First-principles data

compound  space group  case  functional  result
K2TlTe6  I4/mmm  -  r2SCAN+rVV10  share of sunlight that a flat surface absorbs 32 %; plasmonic quality −ε1/ε2 at 633 nm 7.60; reflectance at 633 nm 70 %; transmittance of daylight through a film 10 nm thick 81 %; contrast of the reflectance between polarisations at 633 nm 77 points
cesium calcium chloride (Cs2CaCl4)  I4/mmm, No. 139  -  DD-r2SCANH with spin-orbit coupling  calculated band gap 8.6 eV
tellurite (TeO2)  -  temperature: 300, bands: hse06, carriers: holes, doping: 19  AMSET (r2SCAN's bands fitted to HSE06's, with spin-orbit coupling)  mobility of holes at 300 K by AMSET 12 cm²/(V s); mobility of holes at 300 K by AMSET along the second-best axis 14 cm²/(V s); share of polar phonons in the pure crystal's scattering of holes at 300 K 97 %; rate at which polar phonons scatter holes in the pure crystal at 300 K 114.4 per ps; mobility with 10¹⁹ holes per cm³ at 300 K by AMSET 14 cm²/(V s); conductivity with 10¹⁹ holes per cm³ at 300 K by AMSET 22 S/cm
SrZn2Al2 intermetallic  I4/mmm, No. 139  -  r2SCAN+rVV10  density 4.49 g/cm³; energy above competing phases -33 meV/atom; cohesive energy 2.89 eV/atom; states at Fermi level 0.34 per eV per atom
ZrTiNb4 intermetallic  P-3m1, No. 164  -  DFT (r2SCAN)  energy of formation 0.0 eV per atom
rock-salt ScSe  Fm-3m, No. 225  -  DFT (PBEsol)  resistivity at 300 K 43 μΩ cm
K2MoO3Se  C2/m, No. 12  -  r2SCAN, of the electrons alone, at long wavelengths  birefringence 0.194; refractive index 1.777
ZnAlSbSe  Cc, No. 9  -  DFT (r2SCAN)  mean electron mass 0.12 electron masses
BaSi6ON8  Imm2  -  DFT (r2SCAN)  volume 12 Å³ per atom
YAgHg  Pmmm  -  r2SCAN+rVV10  volume 22 Å³ per atom
Ag2GeMoO6  R3  -  DFT (r2SCAN)  volume 13 Å³ per atom
rubidium silver iodide (Rb2AgI3)  P-62m, No. 189  -  DFT (r2SCAN)  energy of formation -1.2 eV per atom
strontium copper oxide (Sr2CuO3)  Immm, No. 71  -  vdW-DF-cx  net moment 0.0 μB per atom
strontium gallium silicide (Sr3Ga2Si2)  Immm, No. 71  -  DFT (PBEsol)  resistivity at 300 K 51 μΩ cm
IrSb2  P21/c  temperature: 300  DFT (r2SCAN)  share of the heat-carrying phonons' scattering that is by four-phonon collisions at 300 K by the Boltzmann equation in r2SCAN 3 %; free path beyond which half of the heat is carried at 300 K by the Boltzmann equation in r2SCAN 92.3 nm
Ce2RuCN2  Immm, No. 71  -  DFT (r2SCAN)  resistivity at 300 K of a square wire 8 nm wide in r2SCAN 11.9 μΩ cm